Calculated properties

InGaZnO$_{4}$ (amorphous, low density, 5.53 g/cm³), O atom (bonded to 2 In, 1 Ga and 1 Zn; 2.63 Å from the defect) at an O vacancy holding one H (charge -1; as H on metal; the missing O was bonded to 1 In, 1 Ga and 1 Zn; nearest metals Zn at 1.8 Å, In at 2.4 Å, Ga at 2.8 Å, In at 2.9 Å and Zn at 3.0 Å) by LAK on r²SCAN geometries (remark: such values missed their lab check; a learned potential made the glass; metals trap two of the electrons, and in HSE06 such forms are almost never as stable as charge +1; includes a lasting rearrangement of the glass) -> ¹⁷O C_Q -2.00 MHz